DFT results

Task: estimate the DFT (r2SCAN) result for tetragonal Ti4MoIr3 in I4/mmm.
Answer: lowest ω_opt(Γ) (< 0 if imaginary) 96.97 1/cm

Q: What does DFT (r2SCAN) give for tetragonal ordered Ba0.25Ca0.75S in P4/mmm?
A: The lowest ω_opt(Γ) (< 0 if imaginary) is 61.51 1/cm.

Q: What does PET-OMat-S (machine-learned potential) give for tetragonal HfIr5Sn4 in P4/mmm?
A: The lowest ω_opt(Γ) (< 0 if imaginary) is 13.19 1/cm.

Q: What does PET-MAD-S 1.6 (machine-learned potential) give for monoclinic ordered SnZnSe0.5Te1.5 in Cm?
A: The lowest ω_opt(Γ) (< 0 if imaginary) is -65.26 1/cm.

Q: What does PET-OMat-S (machine-learned potential) give for hexagonal CrSn2 in P6222?
A: The lowest ω_opt(Γ) (< 0 if imaginary) is -44.51 1/cm.

Q: What does MACE-MPA-0 (machine-learned potential) give for YMnCuP2 in I-4m2 (remark: not the ground state)?
A: The lowest ω_opt(Γ) (< 0 if imaginary) is 100.2 1/cm.

Task: estimate the DFT (PBEsol) result for cubic MoFeCoGe in F-43m.
Answer: lowest ω_opt(Γ) (< 0 if imaginary) 191.9 1/cm

Q: What does PET-MAD-S 1.6+D3(BJ) (machine-learned potential) give for rhombohedral Po2As2Se in R-3m?
A: The lowest ω_opt(Γ) (< 0 if imaginary) is -40.97 1/cm.

Task: estimate the MACE-MPA-0 (machine-learned potential) result for YCuO3 in Pbcm.
Answer: lowest ω_opt(Γ) (< 0 if imaginary) 76.64 1/cm

Q: What does PET-OMat-S (machine-learned potential) give for FeCoPtMn5 in Pmm2?
A: The lowest ω_opt(Γ) (< 0 if imaginary) is 114.3 1/cm.

Q: What does DFT (PBEsol) give for tetragonal V7Zn in I4/mmm?
A: The lowest ω_opt(Γ) (< 0 if imaginary) is 140.4 1/cm.

Task: estimate the r2SCAN+rVV10 result for hexagonal Fe3PbTe2 in P63/mmc.
Answer: lowest ω_opt(Γ) (< 0 if imaginary) -46.15 1/cm

Q: What does HSE06+D3 give for carbon dioxide-III in Cmce (+1.5% isotropic strain within the (010) plane)?
A: The lowest ω_opt(Γ) (< 0 if imaginary) is 49.51 1/cm.

Task: estimate the rev-vdW-DF2 result for LiSbO2 in P4/nmm.
Answer: lowest ω_opt(Γ) (< 0 if imaginary) -260.1 1/cm, energy at which optical absorption first reaches 10 per micrometre 1.005 eV, reflectivity R(λ = 589 nm) 22.63 %, index of refraction n for 589 nm light 2.699, extinction coefficient κ (λ = 589 nm) 0.520 and index of refraction n for 193 nm light 1.490

Task: estimate the r2SCAN+D3(BJ) result for monoclinic SbO2IF8 in P21/c (at a pressure of 8 GPa).
Answer: lowest ω_opt(Γ) (< 0 if imaginary) 71.11 1/cm

Q: What does MACE-MPA-0 (machine-learned potential) give for orthorhombic NiCuAl in Imma?
A: The lowest ω_opt(Γ) (< 0 if imaginary) is -86.97 1/cm.

Task: estimate the DFT (PBEsol) result for trigonal CsAgGeF6 in P312.
Answer: lowest ω_opt(Γ) (< 0 if imaginary) 23.31 1/cm, average electronic part of the relative permittivity 2.099 and directionally averaged long-wavelength refractive index 1.449

Q: What does PET-OMat-S (machine-learned potential) give for tetragonal Cs3WO8 in I-42m?
A: The lowest ω_opt(Γ) (< 0 if imaginary) is 42.20 1/cm.

Q: What does MACE-MPA-0 (machine-learned potential) give for orthorhombic SnBi3O7 in C2221?
A: The lowest ω_opt(Γ) (< 0 if imaginary) is -37.11 1/cm.

Q: What does DFT (PBEsol) give for monoclinic In6Se5 in C2/m?
A: The lowest ω_opt(Γ) (< 0 if imaginary) is -27.51 1/cm.

Task: estimate the DFT (PBEsol) result for cubic V7Rh in Im-3m.
Answer: lowest ω_opt(Γ) (< 0 if imaginary) 159.8 1/cm

Q: What does DFT (PBEsol) give for AgCo2SbTe4 in I-42m?
A: The lowest ω_opt(Γ) (< 0 if imaginary) is 36.44 1/cm.

Q: What does DFT (r2SCAN) give for tetragonal AlAu5P in P4/mmm?
A: The lowest ω_opt(Γ) (< 0 if imaginary) is 31.90 1/cm.

Q: What does DFT (PBEsol) give for tetragonal Fe2PtNi3 in P4/mmm?
A: The lowest ω_opt(Γ) (< 0 if imaginary) is 84.89 1/cm.

Task: estimate the DFT (r2SCAN) result for cubic KAg3HfTe4 in P-43m.
Answer: lowest ω_opt(Γ) (< 0 if imaginary) 32.10 1/cm

Task: estimate the PET-OMat-S (machine-learned potential) result for tetragonal Fe5BPb2 in I4/mcm.
Answer: lowest ω_opt(Γ) (< 0 if imaginary) -205.5 1/cm

Q: What does MACE-MPA-0 (machine-learned potential) give for monoclinic Ni7PdAl4 in Pm?
A: The lowest ω_opt(Γ) (< 0 if imaginary) is 75.78 1/cm.

Task: estimate the DFT (PBEsol) result for orthorhombic TiPdSi2 in Pmmm.
Answer: lowest ω_opt(Γ) (< 0 if imaginary) 88.74 1/cm

Task: estimate the SevenNet-0+D3(BJ) (machine-learned potential) result for C4H7N3S2 in P21/c (remark: doubtful: it relaxed to a cell whose proportions differ from the given one's by over 8%).
Answer: lowest ω_opt(Γ) (< 0 if imaginary) 24.45 1/cm

Q: What does DFT (r2SCAN) give for AlB2-type chromium diboride in P6/mmm (+1.5% isotropic strain within the (0001) plane) (remark: doubtful)?
A: The lowest ω_opt(Γ) (< 0 if imaginary) is 408.6 1/cm.

Q: What does rVV10 give for C7H6N4S in P-1 (at 0.5 GPa)?
A: The lowest ω_opt(Γ) (< 0 if imaginary) is 55.69 1/cm.

Task: estimate the DFT (PBEsol) result for tetragonal ordered Ta0.5Nb0.5W3 in P4/mmm.
Answer: lowest ω_opt(Γ) (< 0 if imaginary) 130.4 1/cm